According to DFT-LDA, Lu<sub>2</sub>PbPd<sub>2</sub> (P4/mbm) has a DOS near E<sub>F</sub> (about ±0.2 eV) of 0.536 states/eV per atom.